r²SCAN+rVV10 run on non-crystalline Si₃N₄ with 4.3 surface NH₂ and 4.3 surface NH per square nanometer, reaction Mo(CO)6 → Mo(CO)5* + CO at a full inhibitor layer of benzotriazole (bound by benzotriazole + NH2* → C6H4N3* + NH3; 3.4 per nm²), less one molecule per cell,, 1.16 nm² supercell (remark: one patch of a glass that a learned potential made; the slab has a lower form) finished: Bader atomic charge of the N atom taking part in the reaction, at the transition state = -1.58 e, Bader atomic charge of the Mo atom taking part in the reaction, at the transition state = 1.45 e, Bader atomic charge of the C atom taking part in the reaction, at the transition state = 1.12 e
r²SCAN+rVV10 run on H-covered AlN(0001)-(2×2) surface with N adatoms, reaction In(CH3)3(g) + H* → In(CH3)2* + CH4(g) (exchange with a surface group; the molecule's C atom bonds to the surface group's H atom, and the rest of the molecule stays on the surface) at a surface N adatom, 1.00 nm² surface cell finished: Bader atomic charge Q(N) of the reacting atom in the transition-state structure = -2.14 e, Bader atomic charge Q(H) of the reacting atom in the transition-state structure = 0.37 e, Bader atomic charge Q(In) of the reacting atom in the transition-state structure = 1.34 e, Bader atomic charge Q(C) of the reacting atom in the transition-state structure = -0.42 e
r²SCAN+rVV10 run on a-Al₂O₃ slab with 7.2 surface OH per nm², reaction [C2H2N3]* + Mo(CO)6 → [C2H2N3]Mo(CO)5* + CO at a full inhibitor layer of 1,2,4-triazole (bound by triazole + OH* → C2H2N3* + H2O; 2.7 per nm²), less one molecule per cell,, 1.11 nm² supercell (remark: an unconfirmed saddle; one patch of a glass that a learned potential made; the slab has a lower form) finished: Bader atomic charge of the N atom taking part in the reaction, at the transition state = -1.23 e, Bader atomic charge of the Mo atom taking part in the reaction, at the transition state = 1.47 e, Bader atomic charge of the C atom taking part in the reaction, at the transition state = 1.12 e
r²SCAN+rVV10 run on methylated amorphous SiO₂ with 2.8 Si-CH₃/nm² and 1.4 OH/nm² (model of SiOCH), reaction [C4H12NSi]* + CoCp(CO)2 → [C4H12NSi]Co(C5H5)(CO)* + CO (CoCp(CO)2 = dicarbonyl(cyclopentadienyl)cobalt) at a full inhibitor layer of bis(dimethylamino)dimethylsilane (bound by SiMe2(NMe2)2 + H* → SiC4H12N* + C2H7N; 0.7 per nm²), 1.45 nm² supercell (remark: one patch of a glass that a learned potential made; the slab may have a lower form) finished: Bader atomic charge of the N atom taking part in the reaction, at the transition state = -1.43 e, Bader atomic charge of the Co atom taking part in the reaction, at the transition state = 0.78 e, Bader atomic charge of the C atom taking part in the reaction, at the transition state = 0.98 e
r²SCAN+rVV10 run on clean molybdenum (110) surface, reaction Mo(NMe2)4 → Mo(NMe2)3* + NMe2* (Mo(NMe2)4 = tetrakis(dimethylamido)molybdenum) at a full inhibitor layer of aniline (bound by aniline → C6H6N* + ½ H2; 2.6 per nm²), less one molecule per cell,, 1.54 nm² supercell (remark: an unconfirmed saddle) finished: Bader atomic charge of the N atom taking part in the reaction, at the transition state = -1.18 e
r²SCAN+rVV10 run on H-passivated GaN(0001̄), reaction In(CH3)3(g) + H* → In(CH3)2* + CH4(g) (exchange with a surface group; the molecule's C atom bonds to the surface group's H atom, and the rest of the molecule stays on the surface) at a surface N atom, H on 3 of every 4 surface atoms, 1.05 nm² slab cell finished: Bader atomic charge Q(N) of the reacting atom in the transition-state structure = -1.60 e, Bader atomic charge Q(H) of the reacting atom in the transition-state structure = 0.35 e, Bader atomic charge Q(In) of the reacting atom in the transition-state structure = 1.36 e, Bader atomic charge Q(C) of the reacting atom in the transition-state structure = -0.37 e
r²SCAN+rVV10 run on bare W(110), reaction Hf(NO3)4 → HfN4O12* (with its ring open) at a full inhibitor layer of bis(dimethylamino)dimethylsilane (bound by SiMe2(NMe2)2 → SiC4H12N* + C2H6N*; 1.3 per nm²), 1.48 nm² cell finished: Bader atomic charge of the N atom taking part in the reaction, at the transition state = 0.31 e, Bader atomic charge of the O atom taking part in the reaction, at the transition state = -0.82 e